First-principles data

r2SCAN+rVV10 predicts that hydroxylated wurtzite ZnO(10-10) with 3.0 terminal OH, 3.0 bridging OH and 3.0 H2O per nm², with XeF2 adsorbed (molecular adsorption, coverage 0.75 nm⁻²) (remark: at best metastable, as a reacted form is lower in r2SCAN+rVV10) has a shortest nonbonded distance from adsorbate F to surface Zn of 2.87 Å and a largest change in Xe-F bond length on adsorption of 0.031 Å.